Relaxed structures from a DFT study of interstitial Ar at the 90° Shockley partial in Si (Fd-3m)

They can include metastable forms and reference structures, such as a clean host or a free molecule. Learned potentials proposed many of the starting structures, and made any amorphous part.

The defect in the dipole's cell (ArSi576), relaxed in r2SCAN:
577
Lattice="18.8602 -18.9094 0.0129 21.0645 18.9094 -0.0214 0 0 15.3992" pbc="T T T"
Si 19.68 -16.15 0.012
Si 21.861 -15.348 0.018
Si 21.754 -12.992 0.013
Si 17.328 -12.182 0.012
Si 23.936 -12.163 0.012
Si 10.553 -9.864 0.016
Si 17.282 -9.82 0.011
Si 23.904 -9.823 0.008
Si 19.503 -9.045 0.009
Si 19.518 -6.686 0.009
Si 26.12 -6.707 -0.001
Si 8.259 -5.889 0.011
Si 15.07 -5.893 0.005
Si 21.742 -5.904 0.006
Si 28.336 -5.946 0.019
Si 28.362 -3.606 0.029
Si 15.161 -3.529 0.003
Si 21.829 -3.546 0.003
Si 3.685 -2.761 0.02
Si 17.432 -2.754 0.003
Si 17.723 -0.405 0.011
Si 1.1 0.395 0.028
Si 20.233 2.749 0
Si 7.353 2.788 0.002
Si 13.743 2.895 0.018
Si 22.476 3.544 -0.006
Si 15.948 3.61 0.007
Si 29.349 5.829 0.026
Si 16.014 5.945 0.009
Si 22.605 5.902 0
Si 31.612 6.644 -0.012
Si 18.223 6.716 0.002
Si 24.851 6.674 0.001
Si 24.889 9.041 0.001
Si 11.646 9.064 -0.008
Si 18.246 9.062 0.004
Si 13.849 9.833 0.026
Si 27.126 9.822 0.014
Si 20.454 9.851 -0.002
Si 20.421 12.207 -0.004
Si 27.103 12.198 0.002
Si 16.018 12.95 -0.01
Si 22.632 12.992 -0.005
Si 22.541 15.35 -0.007
Si 18.108 16.137 -0.009
Si 3.361 -0.402 0.08
Si 7.635 0.424 0.072
Si 13.824 12.167 0.06
Si 30.569 -2.843 0.169
Si 13.345 0.613 0.263
Si 31.077 -0.593 0.685
Si 11.134 0.616 1.256
Si 33.321 -0.598 1.678
Si 11.717 -3.428 1.807
Si 10.583 2.868 1.761
Si 16.386 -16.137 1.937
Si 18.577 -15.343 1.942
Si 18.443 -12.987 1.939
Si 25.035 -12.96 1.923
Si 13.975 -12.185 1.94
Si 20.646 -12.202 1.937
Si 13.949 -9.799 1.931
Si 20.598 -9.85 1.933
Si 27.191 -9.82 1.908
Si 22.801 -9.062 1.935
Si 29.408 -9.095 1.927
Si 9.431 -9.049 1.943
Si 16.174 -9.019 1.94
Si 29.398 -6.776 1.935
Si 16.184 -6.657 1.942
Si 22.806 -6.721 1.932
Si 9.435 -6.642 1.931
Si 25.013 -5.961 1.925
Si 18.425 -5.889 1.938
Si 11.686 -5.827 1.87
Si 25.053 -3.629 1.925
Si 4.836 -3.539 1.949
Si 18.513 -3.531 1.94
Si 33.742 -2.887 1.929
Si 14.051 -2.702 1.909
Si 20.759 -2.747 1.93
Si 27.399 -0.604 1.874
Si 21.023 -0.397 1.912
Si 23.287 0.391 1.863
Si 37.737 0.408 1.913
Si 23.568 2.743 1.914
Si 4.099 2.758 1.934
Si 16.956 2.758 1.936
Si 19.178 3.549 1.932
Si 25.854 3.488 1.905
Si 6.245 3.607 1.906
Si 12.714 3.732 1.922
Si 33.928 3.927 1.911
Si 19.291 5.904 1.928
Si 25.966 5.862 1.919
Si 12.738 6.039 1.931
Si 32.789 5.958 1.924
Si 14.95 6.745 1.935
Si 21.515 6.698 1.927
Si 8.351 6.768 1.863
Si 28.264 9.023 1.939
Si 14.954 9.073 1.946
Si 21.552 9.058 1.926
Si 23.779 9.842 1.925
Si 17.152 9.855 1.929
Si 17.117 12.198 1.927
Si 23.755 12.207 1.923
Si 19.31 12.991 1.923
Si 25.979 13.004 1.927
Si 19.216 15.341 1.915
Si 21.404 16.142 1.916
Si 21.102 18.502 1.925
Si 31.589 -6.003 2.023
Si 27.254 -2.918 1.953
Si 7.059 -2.71 1.957
Si 14.523 -0.374 2.009
Si 4.491 0.41 2.002
Si 16.737 0.403 1.96
Si 29.026 2.415 2.045
Si 28.232 6.622 1.96
Si 31.564 -3.678 2.093
Si 6.801 -0.343 2.108
Ar 31.774 2.195 2.223
Si 29.521 0.149 2.299
Si 11.232 -0.344 3.462
Si 34.311 0.361 3.672
Si 9.477 3.684 3.695
Si 26.092 -9.077 3.841
Si 12.787 -9.026 3.846
Si 12.792 -6.63 3.827
Si 10.657 -2.651 3.754
Si 24.235 -0.419 3.834
Si 36.602 -0.411 3.789
Si 26.444 0.334 3.785
Si 1.12 0.402 3.849
Si 13.684 2.783 3.827
Si 22.617 5.903 3.849
Si 9.457 6.008 3.765
Si 24.865 6.679 3.846
Si 24.906 9.055 3.846
Si 20.413 12.196 3.848
Si 27.146 12.247 3.847
Si 22.622 12.982 3.846
Si 22.523 15.338 3.841
Si 18.116 16.149 3.839
Si 19.685 -16.146 3.874
Si 15.354 -15.347 3.934
Si 21.864 -15.343 3.872
Si 15.115 -12.989 3.869
Si 21.75 -12.993 3.864
Si 17.328 -12.193 3.868
Si 23.939 -12.197 3.859
Si 10.552 -9.869 3.865
Si 23.895 -9.856 3.857
Si 17.284 -9.831 3.862
Si 19.504 -9.053 3.861
Si 26.084 -6.752 3.852
Si 19.52 -6.696 3.859
Si 28.301 -6.055 3.86
Si 15.054 -5.866 3.865
Si 21.739 -5.909 3.858
Si 8.322 -5.809 3.864
Si 28.305 -3.753 3.869
Si 21.823 -3.556 3.856
Si 34.818 -3.599 3.878
Si 15.121 -3.491 3.871
Si 8.31 -3.394 3.855
Si 3.66 -2.771 3.865
Si 24.043 -2.775 3.852
Si 17.412 -2.741 3.868
Si 3.348 -0.409 3.872
Si 17.708 -0.391 3.923
Si 13.427 0.425 3.9
Si 19.976 0.397 3.874
Si 20.247 2.749 3.857
Si 26.873 2.682 3.891
Si 34.248 2.749 3.915
Si 7.308 2.891 3.858
Si 22.491 3.54 3.85
Si 15.897 3.558 3.857
Si 29.346 5.818 3.911
Si 15.991 5.91 3.859
Si 31.611 6.637 3.869
Si 18.205 6.693 3.852
Si 11.647 6.776 3.852
Si 18.235 9.044 3.85
Si 11.642 9.095 3.859
Si 13.857 9.824 3.878
Si 20.444 9.84 3.851
Si 27.147 9.854 3.856
Si 13.84 12.147 3.91
Si 16.019 12.967 3.861
Si 30.438 -2.873 4.025
Si 7.71 0.6 4.125
Si 29.184 3.433 4.096
Si 29.84 -0.636 4.542
Si 9.912 0.606 5.126
Si 27.642 -0.634 5.535
Si 10.453 2.85 5.626
Si 11.706 -3.435 5.74
Si 33.422 -0.407 5.695
Si 37.731 0.395 5.717
Si 8.366 6.747 5.715
Si 21.126 18.505 5.75
Si 18.606 -15.345 5.826
Si 18.445 -12.99 5.798
Si 25.035 -12.946 5.798
Si 13.966 -12.198 5.785
Si 20.648 -12.202 5.794
Si 13.925 -9.825 5.771
Si 20.6 -9.848 5.79
Si 27.2 -9.83 5.762
Si 22.804 -9.061 5.783
Si 29.405 -9.067 5.797
Si 9.43 -9.049 5.791
Si 16.16 -9.044 5.783
Si 16.179 -6.679 5.78
Si 22.812 -6.717 5.784
Si 29.398 -6.747 5.805
Si 9.433 -6.648 5.787
Si 25.021 -5.952 5.778
Si 31.6 -5.994 5.843
Si 18.421 -5.905 5.783
Si 11.68 -5.832 5.765
Si 4.821 -3.557 5.782
Si 25.066 -3.62 5.78
Si 18.517 -3.548 5.782
Si 27.274 -2.916 5.775
Si 20.762 -2.755 5.784
Si 33.697 -2.777 5.773
Si 7.029 -2.713 5.772
Si 14.011 -2.694 5.819
Si 21.032 -0.406 5.797
Si 4.328 0.404 5.825
Si 16.576 0.41 5.846
Si 23.261 0.397 5.784
Si 23.537 2.748 5.799
Si 4.102 2.77 5.787
Si 16.942 2.753 5.786
Si 19.172 3.543 5.779
Si 25.794 3.514 5.807
Si 32.9 3.523 5.76
Si 6.255 3.628 5.803
Si 12.661 3.586 5.752
Si 12.706 5.931 5.762
Si 19.288 5.902 5.778
Si 25.961 5.881 5.779
Si 32.807 5.891 5.778
Si 14.916 6.703 5.784
Si 21.515 6.69 5.775
Si 28.224 6.659 5.809
Si 14.937 9.043 5.799
Si 28.256 9.045 5.788
Si 21.551 9.05 5.774
Si 17.143 9.825 5.775
Si 23.778 9.832 5.773
Si 17.118 12.167 5.772
Si 23.75 12.196 5.769
Si 19.306 12.991 5.772
Si 25.972 12.988 5.771
Si 19.219 15.348 5.768
Si 21.411 16.142 5.769
Si 16.432 -16.154 5.851
Si 31.571 -3.671 5.892
Si 6.534 -0.378 5.885
Si 14.257 -0.333 5.947
Si 30.665 2.675 5.875
Si 31.221 0.366 6.143
Si 9.817 -0.376 7.309
Si 26.749 0.328 7.545
Si 10.407 -2.683 7.597
Si 24.428 -0.413 7.642
Si 34.518 0.376 7.598
Si 9.479 3.676 7.585
Si 9.451 5.998 7.641
Si 19.704 -16.148 7.744
Si 21.879 -15.344 7.735
Si 15.091 -12.993 7.717
Si 21.761 -12.988 7.718
Si 17.312 -12.199 7.719
Si 23.941 -12.158 7.715
Si 10.553 -9.867 7.716
Si 17.271 -9.835 7.714
Si 23.909 -9.818 7.71
Si 12.789 -9.054 7.698
Si 19.495 -9.051 7.713
Si 26.115 -9.038 7.687
Si 12.813 -6.668 7.676
Si 19.518 -6.691 7.713
Si 26.128 -6.699 7.701
Si 8.259 -5.887 7.711
Si 15.067 -5.897 7.707
Si 21.744 -5.903 7.71
Si 28.34 -5.933 7.724
Si 28.378 -3.589 7.731
Si 34.799 -3.62 7.679
Si 8.186 -3.514 7.699
Si 15.159 -3.531 7.706
Si 21.84 -3.544 7.71
Si 3.684 -2.762 7.722
Si 17.429 -2.756 7.707
Si 24.073 -2.756 7.702
Si 17.72 -0.407 7.715
Si 36.73 -0.407 7.663
Si 1.102 0.395 7.737
Si 19.953 0.399 7.7
Si 20.228 2.749 7.715
Si 27.015 2.688 7.654
Si 34.037 2.714 7.703
Si 7.36 2.788 7.7
Si 13.738 2.896 7.715
Si 29.341 3.429 7.732
Si 22.47 3.545 7.72
Si 15.942 3.612 7.705
Si 36.257 3.553 7.706
Si 29.366 5.826 7.716
Si 16.011 5.947 7.709
Si 22.608 5.903 7.705
Si 31.616 6.641 7.698
Si 11.652 6.742 7.683
Si 18.22 6.719 7.702
Si 24.857 6.674 7.705
Si 24.89 9.041 7.703
Si 11.648 9.063 7.692
Si 18.244 9.065 7.704
Si 13.85 9.833 7.725
Si 27.127 9.823 7.715
Si 20.452 9.854 7.698
Si 20.42 12.208 7.697
Si 27.103 12.199 7.702
Si 16.017 12.953 7.687
Si 22.631 12.994 7.696
Si 22.539 15.351 7.696
Si 18.101 16.138 7.688
Si 3.363 -0.403 7.786
Si 7.637 0.424 7.772
Si 13.825 12.167 7.758
Si 30.59 -2.848 7.854
Si 13.342 0.614 7.962
Si 31.13 -0.602 8.346
Si 11.133 0.616 8.956
Si 33.335 -0.594 9.359
Si 11.714 -3.427 9.506
Si 10.583 2.868 9.46
Si 16.344 -16.142 9.644
Si 18.551 -15.343 9.646
Si 18.442 -12.987 9.64
Si 25.042 -12.958 9.624
Si 13.909 -12.256 9.639
Si 20.648 -12.196 9.638
Si 13.899 -9.863 9.63
Si 20.606 -9.84 9.634
Si 27.196 -9.818 9.607
Si 16.138 -9.062 9.64
Si 29.411 -9.093 9.627
Si 9.433 -9.047 9.643
Si 22.813 -9.041 9.635
Si 29.402 -6.774 9.634
Si 16.165 -6.686 9.642
Si 22.834 -6.692 9.632
Si 9.434 -6.642 9.63
Si 18.41 -5.907 9.638
Si 25.049 -5.91 9.626
Si 11.685 -5.826 9.569
Si 25.132 -3.559 9.627
Si 4.837 -3.54 9.649
Si 18.507 -3.544 9.64
Si 33.742 -2.884 9.627
Si 20.757 -2.752 9.631
Si 14.048 -2.702 9.608
Si 21.027 -0.4 9.613
Si 27.6 -0.431 9.583
Si 23.298 0.389 9.564
Si 37.713 0.405 9.617
Si 23.608 2.738 9.615
Si 4.126 2.759 9.636
Si 16.943 2.759 9.636
Si 32.746 3.387 9.626
Si 25.912 3.483 9.608
Si 6.265 3.611 9.606
Si 19.16 3.553 9.632
Si 12.713 3.732 9.621
Si 32.73 5.801 9.62
Si 19.288 5.907 9.628
Si 25.986 5.861 9.618
Si 12.738 6.038 9.631
Si 14.949 6.747 9.635
Si 21.513 6.702 9.626
Si 8.356 6.77 9.563
Si 28.268 9.022 9.637
Si 14.952 9.075 9.647
Si 21.55 9.061 9.626
Si 23.778 9.845 9.624
Si 17.15 9.859 9.629
Si 17.112 12.202 9.627
Si 23.755 12.209 9.623
Si 19.307 12.994 9.623
Si 25.979 13.004 9.626
Si 19.207 15.343 9.615
Si 21.395 16.143 9.616
Si 21.087 18.503 9.628
Si 31.592 -6.001 9.721
Si 27.35 -2.788 9.657
Si 7.06 -2.711 9.657
Si 14.518 -0.374 9.709
Si 4.496 0.409 9.704
Si 16.73 0.404 9.66
Si 30.385 2.648 9.73
Si 28.251 6.62 9.658
Si 31.568 -3.676 9.79
Si 6.804 -0.345 9.809
Si 29.8 0.342 10.015
Si 11.23 -0.344 11.161
Si 34.25 0.342 11.385
Si 9.483 3.684 11.398
Si 19.705 -16.145 11.549
Si 26.097 -9.068 11.538
Si 12.78 -9.033 11.547
Si 26.094 -6.742 11.549
Si 12.791 -6.633 11.524
Si 21.838 -3.551 11.55
Si 24.064 -2.761 11.545
Si 10.655 -2.65 11.453
Si 24.278 -0.407 11.521
Si 36.568 -0.412 11.488
Si 1.115 0.402 11.546
Si 26.498 0.366 11.473
Si 20.241 2.75 11.543
Si 34.001 2.709 11.532
Si 13.679 2.783 11.528
Si 22.485 3.542 11.525
Si 36.236 3.534 11.538
Si 22.619 5.905 11.542
Si 9.46 6.008 11.465
Si 24.87 6.681 11.539
Si 18.233 9.047 11.549
Si 24.907 9.057 11.542
Si 20.411 12.198 11.548
Si 27.146 12.247 11.546
Si 22.62 12.984 11.545
Si 22.521 15.339 11.539
Si 18.104 16.15 11.54
Si 21.88 -15.339 11.558
Si 15.082 -13.01 11.558
Si 21.756 -12.99 11.56
Si 17.306 -12.212 11.561
Si 23.944 -12.192 11.556
Si 10.551 -9.873 11.564
Si 17.27 -9.847 11.559
Si 23.9 -9.85 11.554
Si 19.495 -9.059 11.558
Si 19.52 -6.7 11.556
Si 28.308 -6.04 11.554
Si 15.051 -5.87 11.563
Si 21.743 -5.906 11.555
Si 8.322 -5.808 11.563
Si 28.324 -3.734 11.563
Si 34.808 -3.598 11.583
Si 15.118 -3.494 11.568
Si 8.31 -3.394 11.554
Si 3.658 -2.771 11.564
Si 17.407 -2.743 11.564
Si 3.345 -0.411 11.57
Si 17.704 -0.393 11.619
Si 13.424 0.426 11.6
Si 19.97 0.397 11.566
Si 26.974 2.693 11.574
Si 7.316 2.891 11.56
Si 15.889 3.56 11.558
Si 29.359 5.817 11.618
Si 15.988 5.912 11.559
Si 31.614 6.632 11.554
Si 18.202 6.696 11.551
Si 11.649 6.775 11.552
Si 11.643 9.094 11.558
Si 13.857 9.827 11.579
Si 20.442 9.843 11.551
Si 27.149 9.855 11.552
Si 13.837 12.151 11.613
Si 16.015 12.968 11.563
Si 30.454 -2.863 11.727
Si 29.327 3.419 11.688
Si 7.713 0.599 11.825
Si 29.892 -0.613 12.231
Si 9.913 0.606 12.827
Si 27.671 -0.62 13.224
Si 10.453 2.849 13.331
Si 16.414 -16.152 13.434
Si 11.706 -3.435 13.438
Si 33.412 -0.413 13.431
Si 37.713 0.392 13.406
Si 25.793 3.518 13.436
Si 8.366 6.748 13.414
Si 21.115 18.504 13.444
Si 18.594 -15.346 13.463
Si 18.442 -12.99 13.484
Si 25.035 -12.946 13.496
Si 13.963 -12.199 13.482
Si 20.646 -12.202 13.485
Si 13.923 -9.826 13.471
Si 20.6 -9.848 13.484
Si 27.2 -9.83 13.459
Si 22.805 -9.058 13.478
Si 29.405 -9.067 13.493
Si 9.43 -9.049 13.489
Si 16.158 -9.045 13.481
Si 16.179 -6.679 13.477
Si 22.816 -6.714 13.48
Si 29.398 -6.747 13.5
Si 9.433 -6.649 13.485
Si 31.597 -5.988 13.548
Si 18.421 -5.905 13.479
Si 25.025 -5.946 13.473
Si 11.679 -5.832 13.462
Si 4.821 -3.557 13.48
Si 25.075 -3.612 13.475
Si 18.517 -3.548 13.475
Si 27.285 -2.904 13.466
Si 20.762 -2.755 13.473
Si 33.695 -2.78 13.491
Si 7.029 -2.714 13.471
Si 14.011 -2.694 13.517
Si 21.033 -0.405 13.482
Si 4.329 0.404 13.52
Si 16.575 0.41 13.543
Si 23.264 0.397 13.458
Si 23.537 2.748 13.456
Si 4.103 2.77 13.48
Si 16.941 2.752 13.481
Si 19.171 3.543 13.47
Si 32.878 3.521 13.497
Si 6.255 3.628 13.5
Si 12.661 3.586 13.457
Si 12.706 5.931 13.463
Si 19.287 5.903 13.473
Si 25.959 5.884 13.473
Si 32.803 5.889 13.472
Si 14.915 6.703 13.485
Si 21.515 6.691 13.469
Si 28.222 6.66 13.507
Si 14.936 9.043 13.5
Si 28.256 9.046 13.485
Si 21.551 9.051 13.471
Si 17.142 9.825 13.476
Si 23.778 9.832 13.469
Si 17.117 12.167 13.473
Si 23.75 12.197 13.467
Si 19.304 12.992 13.471
Si 25.972 12.988 13.469
Si 19.216 15.348 13.465
Si 21.408 16.142 13.466
Si 31.564 -3.662 13.607
Si 6.535 -0.378 13.582
Si 14.256 -0.333 13.646
Si 30.647 2.67 13.606
Si 31.215 0.363 13.886
Si 9.817 -0.376 15.01
Si 26.714 0.311 15.23
Si 10.407 -2.685 15.297
Si 24.402 -0.418 15.328
Si 34.526 0.377 15.325
Si 26.915 2.69 15.323
Si 34.219 2.744 15.315
Si 9.474 3.676 15.288
Si 9.449 5.999 15.341
Si 15.327 -15.334 15.355
Si 15.115 -12.975 15.406
Si 12.795 -9.048 15.4
Si 26.11 -9.044 15.383
Si 12.813 -6.665 15.373
Si 34.806 -3.624 15.385
Si 8.185 -3.515 15.398
Si 24.057 -2.763 15.393
Si 36.735 -0.409 15.369
Si 19.958 0.398 15.39
Si 29.203 3.441 15.359
Si 11.651 6.742 15.383
